At the r2SCAN level, Hf-doped Σ11 (332)[1-10] symmetric tilt grain boundary in bcc Mo (Mo substitutional site, 1.9 Å off the boundary plane, 1 solute/0.93 nm²) (remark: this method missed its lab check) shows a solute binding energy relative to a substitutional site in bulk Mo, negative if bound of 0.48 eV.

At the r2SCAN level, Co at the coincidence interface of Mo(110) with Ti(0001) (substituting on the most open Mo site, one solute atom per 1.05 nm², matched at 15:14 surface cells, rotated by 0.4°, Ti strained by 1.4% and -0.6%) (remark: not checked against measurements; an idealized interface, with no sites tried inside the Ti; the partner has distorted) shows a solute binding energy relative to a substitutional site in bulk Mo, negative if bound of -0.24 eV.

At the RPBE level, rhodium at the coincidence-lattice interface between the (001) faces of Mo and TiN (area per solute 0.79 nm², supercell with 8:9 surface cells, rotation angle 45°, in-plane strains in TiN of -0.7% and -0.7%) (remark: not checked against measurements; an idealized interface, with no sites tried inside the TiN) shows a solute segregation energy to the lowest-energy site from a substitutional site in bulk Mo (negative if bound) of -2.33 eV.